Calculated properties

rev-vdW-DF2 predicts that the decomposition of AlH(CH3)2* to Al(CH3)2* + H* over Al/Ni-terminated NiAl(110) in the presence of coadsorbed CO (8.5 nm⁻²) (0.94 nm² cell) (remark: this method missed its lab check on clean surfaces' barriers) has an activation barrier from the adsorbed reactant of 0.24 eV.
HSE06 predicts that interstitial N in OZn (net spin 2 μB at charge +1 and 1 μB at charge 0) (remark: from an extrapolated curve; such barriers missed their lab check, and real ones can be far lower) has a Marcus capture barrier (electron capture at charge +1) of 0.08 eV and a Marcus capture barrier (hole capture at charge 0) of 0.15 eV.
PW6B95-D3(BJ)//ωB97X-D3(BJ) gives the gas-phase formation of Ta(NH2NH)Cl4 and HCl from TaCl5 and N2H4 by protonolysis (remark: the same calculation in ωB97M-V missed its lab check on activation energies) a transition-state enthalpy at 298 K (relative to the separated reactants, singlet path, step 2 of 2) of -26.1 kJ/mol.
r²SCAN+rVV10 gives a free-standing (101) film of 7 cation layers cut from polar orthorhombic (Pca21) HfO2 (polar axis c, bare) (remark: not checked against measurements; it may have no barrier to the lower form; only metastable) an effective coordination number in cation layer 7 (counted from the polarization's positive face) of 4.9.